{"formula": "Ti3Pt2Si3", "sg": "Cmcm", "xc": "DFT-r2SCAN", "DOS at EF with SOC [per eV per atom]": 0.56, "atomization energy per atom with SOC [eV atom⁻¹]": 5.70}
{"formula": "Sr8P5Te", "sg": "I-4", "xc": "r²SCAN+rVV10", "DOS at EF with SOC [per eV per atom]": 0.58}